Calculated properties

a-InGaZnO4 at a low density of 5.53 g/cm³, In atom (bonded to 4 O and 1 H; to 5 O without the defect; 1.92 Å from the defect) at an O vacancy holding one H (charge +1; as H on metal; the missing O was bonded to 2 In and 1 Ga; nearest metals In at 2.0 Å, In at 2.2 Å, Ga at 2.9 Å, Ga at 3.1 Å and Zn at 3.2 Å) / HSE06 on r2SCAN geometries (remark: such values missed their lab check, which had only other elements; a learned potential made the glass) / ¹¹⁵In nuclear quadrupole coupling constant (C_Q) 249 MHz